{"compound": "cubic BiSnCa6N2", "space_group": "Fm-3m, cubic", "method": "LDA", "remark": "without LO-TO splitting", "highest-frequency Γ mode without LO–TO splitting [cm^-1]": 411}
{"compound": "WTiO4", "space_group": "Pmn21", "system": "at 8 GPa", "method": "r²SCAN", "electronic density of states near the Fermi level (within about 0.4 eV) [states/eV per atom]": 0.393}
{"compound": "WN", "space_group": "P63mc", "system": "-2.4% biaxial strain in the (0001) plane", "method": "PET-MAD-S 1.6 (machine-learned potential)", "remark": "without LO-TO splitting", "highest-frequency Γ mode without LO–TO splitting [cm^-1]": 712}
{"compound": "YRu3SnSi", "space_group": "P-6m2", "system": "+3.6% biaxial strain in the (0001) plane", "method": "GGA-PBE", "strain perpendicular to the (0001) plane [%]": -3.077}